hybrid DFT (HSE06) run on orthorhombic Ag2 Cs2 Hg1 Se4 Zn1 (space group C222, #21) finished: mean distance from Zn to its 8 nearest neighbours = 2.846 Å
DFT (r2SCAN) run on orthorhombic In1 Ni6 Sc3 Zn2 (space group Immm, #71) finished: mean distance from Zn to its 8 nearest neighbours = 2.595 Å